First-principles data

Task: estimate the DFT (LDA) result for the point defect Sn(Al) (8-fold site) in Al2Cu4ScZn (space group P4/mmm) (1 in 8).
Answer: average DOS within approximately ±0.4 eV of the Fermi level 0.381 states/eV per atom

Task: estimate the vdW-DF2 result for In substituting for Tl in TlTe (space group C2/c) (1 in 16) (remark: doubtful).
Answer: average DOS within approximately ±0.4 eV of the Fermi level 0.271 states/eV per atom

Q: What does DFT-r2SCAN give for Ta5Ru6Pt (space group Immm)?
A: The average DOS within approximately ±0.4 eV of the Fermi level is 0.540 states/eV per atom.

Q: What does HLE17 give for Se3Ta2Te5 (space group Pm)?
A: The average DOS within approximately ±0.4 eV of the Fermi level is 0.328 states/eV per atom.

Task: estimate the r2SCAN+SOC result for B substituting for C in MgHf2C (space group R3m) (1 in 7).
Answer: average DOS within approximately ±0.4 eV of the Fermi level 0.602 states/eV per atom

Q: What does HSE06+D3(BJ) give for NbS3TeW (space group Pm)?
A: The average DOS within approximately ±0.4 eV of the Fermi level is 0.297 states/eV per atom.

Q: What does DFT-PBEsol give for the point defect Zr(Ta) (16-fold site) in elemental tantalum (space group P63/mmc) (1 in 36)?
A: The average DOS within approximately ±0.4 eV of the Fermi level is 0.793 states/eV per atom.

Task: estimate the DFT-HSE06 result for Br substituting for S in WC-type HfS (space group P-6m2) (1 in 18).
Answer: average DOS within approximately ±0.4 eV of the Fermi level 0.215 states/eV per atom

Task: estimate the HSE06+D3(BJ) result for a neutral S vacancy (site 3 of 4) in TaNb2MoS8 (space group Pmm2) (24-atom cell) (remark: doubtful: the average over energy may be far from the value at the Fermi level itself, and can even change the other way).
Answer: average DOS within approximately ±0.4 eV of the Fermi level 0.335 states/eV per atom

Task: estimate the TM result for the point defect Sb(Ta) (next to 3 Se and 3 Te) in Se3TaTeW (space group P3m1) (1 in 8) (remark: doubtful: the cells may differ in a second way, such as a distortion that only some of them made, so their differences needn't come from the stated change).
Answer: average DOS within approximately ±0.4 eV of the Fermi level 0.348 states/eV per atom

Q: What does DFT-PBEsol give for the neutral point defect Vac(Au) in Au2Pd6Pt (space group C2/m) (36-atom cell)?
A: The average DOS within approximately ±0.4 eV of the Fermi level is 1.485 states/eV per atom.

Task: estimate the DFT-HSE06 result for Cs substituting for Ba in Ba2IrO4 (space group I4/mmm) (10% Cs).
Answer: average DOS within approximately ±0.4 eV of the Fermi level 0.349 states/eV per atom